[DFT-r2SCAN] phosphorus substituting for silicon at the Σ5 (210)[001] symmetric tilt grain boundary in fluorite NiSi2, solute in place of a boundary-plane Si atom, 1 per 1.30 nm² (remark: not checked against measurements): segregation energy relative to a substitutional site in bulk NiSi2 (negative = favorable segregation) = -0.40 eV